Computed values

## SnSe (tin selenide), two-dimensional (2D) nanosheet, ε_biax = +2.4% in plane
PBE results
E_vac − E_CBM: 3.52 eV

## GeSe, sheet, +1.6% uniaxial strain in its plane, at right angles to a shortest lattice vector
HSE06@PBE results
remark: doubtful
E_vac − E_CBM: 3.61 eV